Simulation summary

compound	system	theory	remark	result
monoclinic Hf0.5Zr0.5O2 (P21/c)	film constrained in plane to the (111) net of the polar phase, biaxially strained by -2%, own lowest-energy orientation, alloy modeled by one Hf16Zr16O64 SQS	r2SCAN meta-GGA	not checked against measurements; the monoclinic phase is strongly distorted	total energy relative to the ferroelectric orthorhombic (Pca2_1) film -7.4 meV per formula unit
gas-phase dissociation GeF4(NCMe)⁻ (in loosely held pieces) → GeF3(NCMe)⁻ (as loosely held pieces) + F	NCMe: acetonitrile	ωB97M-V//ωB97X-D3(BJ)	not checked against measurements	reaction energy for dissociation at 0 K 2.80 eV